Calculations on a surface Zn atom (bonded to 3 O, and to Cl of the adsorbate; 1.4 Å below the adsorbate-free surface's top heavy atom; one of 2 alike) beside reacted HCl (split into Cl (on Zn) and H (on O)) on hydroxylated wurtzite ZnO(0001), with 5.6 bridging OH per nm² (coverage 0.92 per nm²) with HSE06 ΔSCF on r2SCAN+rVV10 geometries (remark: its lab check passed, but had no case like this; the slab has an unscreened polarization field; the slab's own field lowers the top's lines by roughly 0.2 eV against the substrate's; other products may be lower) yield a core-level Zn 2p3/2 binding-energy shift (relative to the substrate's own line) of 0.58 eV.